{"compound": "YMg8Pd4", "space_group": "I4/mmm, no. 139", "method": "r²SCAN", "shear modulus [GPa]": 32.0, "Young's modulus [GPa]": 83.9, "Poisson ratio": 0.31, "density [g/cm³]": 4.79, "hydrostatic bulk modulus [GPa]": 74.2, "universal anisotropy index": 1.2}
{"compound": "LaRu2B2", "space_group": "Fddd, no. 70", "method": "r²SCAN", "shear modulus [GPa]": 58.4, "Young's modulus [GPa]": 158, "Poisson ratio": 0.35, "density [g/cm³]": 7.97, "hydrostatic bulk modulus [GPa]": 177, "universal anisotropy index": 0.55}
{"compound": "CdPdF6", "space_group": "R-3, no. 148", "method": "r²SCAN", "shear modulus [GPa]": 17.7, "Young's modulus [GPa]": 45.0, "Poisson ratio": 0.27, "density [g/cm³]": 5.12, "hydrostatic bulk modulus [GPa]": 31.1, "universal anisotropy index": 4.5, "lab value": "density = 5.16 g/cm³ (LiSbF6 type, X-ray)"}
{"compound": "Zr4InGaC2", "space_group": "P-6m2", "method": "r²SCAN", "shear modulus [GPa]": 91.5, "Young's modulus [GPa]": 223, "Poisson ratio": 0.22, "density [g/cm³]": 6.72, "hydrostatic bulk modulus [GPa]": 131, "universal anisotropy index": 0.06}